O-adsorbed Cu(100) (θ = 15.8 O/nm², initially adsorbate-free surface), surface area of 1.01 nm² per cell / rev-vdW-DF2//r²SCAN+rVV10 (remark: a rebuilt layer, which a real surface needn't reach; r2SCAN+rVV10 missed its lab check on level shifts; r2SCAN+rVV10's magnetism here may be an artefact) / work function (WF): 5.86 eV / work function change upon surface modification: 1.10 eV